We ran DFT-PBEsol on TiTa$_{2}$Mo (F$\bar{4}$3m) (remark: without LO-TO splitting) and found that its highest zone-center phonon is 230 cm-1.
When Sr2AuAs (Fm-3m) (on the lattice of Ca2AuAs) is calculated with DFT-PBEsol (remark: without LO-TO splitting), the highest zone-center phonon is 164 cm-1.